Cr2Al [I4/mcm] / DFT-PBEsol / volume 13 Å³ per atom
MgCd3O4 [Cmmm], Cmmm ordering / DFT-r2SCAN / volume 12 Å³ per atom
Hf4TeS [P-6m2], 50% unlike-species pairs, P-6m2 ordering / PET-OMAD-S (machine-learned potential) / volume 21 Å³ per atom
Zr2VNi3 [R-3m] / PET-OMat-S (machine-learned potential) / volume 15 Å³ per atom
Au2Ag2Ga [C2/c] / DFT-PBEsol / volume 17 Å³ per atom
Hf2PdNi3Al2 [P3m1], -1.5% axial strain in the [11-20] direction / DFT-r2SCAN / volume 15 Å³ per atom
NaBaAs [P-62m] / DFT-r2SCAN / volume 30 Å³ per atom
VZr3S7Se [P3m1] / rVV10 / volume 22 Å³ per atom
WCo4NiSi9 [R3m], -1.2% axial strain in the [1-100] direction / MACE-MPA-0 (machine-learned potential) / volume 13 Å³ per atom
Hf4ScGaN2 [P-6m2], +1% axial strain in the [1-100] direction / DFT-PBEsol / volume 16 Å³ per atom
TaW2 [P63/mmc] / DFT-PBEsol / volume 17 Å³ per atom
CrZn [P4/nmm], 90° spiral spin structure / DFT (LDA) / volume 12 Å³ per atom